DFT results

Crystal	Method	Result
Ge(110)/Mg3NF3(100), coincidence cell 2	r²SCAN+rVV10	work of separation 0.484 J/m²; shortest distance across 2.05 Å; interface dipole 1.79 eV
Bi2O2Te(101)/trigonal La2O3(0001), coincidence cell 2	r²SCAN+rVV10	work of separation 0.567 J/m²; shortest distance across 2.12 Å; interface dipole -0.534 eV
Ir(001)–ZnO(10−10) interface	r²SCAN+rVV10	spacing 2.05 Å
Si(110)/AlSb(110)	r²SCAN+rVV10	work of separation 1.71 J/m²; shortest distance across 2.40 Å; interface dipole 0.439 eV